Computed values

r²SCAN+rVV10 run on La3AuGeSe7 in P63 finished: VB1–VB2 splitting = 0.00 eV
r2SCAN run on ilmenite-type ZnTiO3 finished: VB1–VB2 splitting = 0.00 eV
r²SCAN+rVV10 run on CsKSe in Pnma finished: VB1–VB2 splitting = 0.00 eV
r2SCAN run on CaZnOS in Pca21 finished: VB1–VB2 splitting = 0.04 eV
r²SCAN+U run on Ni(SeO3)2 in P21/c finished: VB1–VB2 splitting = 0.00 eV
r²SCAN+rVV10 run on BaHgSe2 in Pmc21 finished: VB1–VB2 splitting = 0.01 eV
r²SCAN+rVV10 run on CsPbInBr6 in P312 finished: VB1–VB2 splitting = 0.49 eV
r²SCAN+rVV10 run on RbHTe in Amm2 finished: VB1–VB2 splitting = 0.03 eV
r2SCAN run on Hf(P2S6)2 in I41/a finished: VB1–VB2 splitting = 0.00 eV
r2SCAN run on DyGaO3 in Pnma finished: VB1–VB2 splitting = 0.00 eV
r2SCAN run on SrCaSn in P4/nmm finished: VB1–VB2 splitting = 0.00 eV
r²SCAN+rVV10 run on C30H35N3O4 in P1 finished: VB1–VB2 splitting = 0.21 eV